First-principles data

1. I4/mmm In (001) on a P4₂/mnm SnO₂ (110) substrate: r²SCAN+rVV10 shortest nearest-neighbour distance across the interface 2.33 Å, interfacial dipole energy -1.86 eV
2. Cmcm LaRh (010) on a Fm3̄m NaCl (100) substrate: r²SCAN+rVV10 shortest nearest-neighbour distance across the interface 2.99 Å, interfacial dipole energy 0.591 eV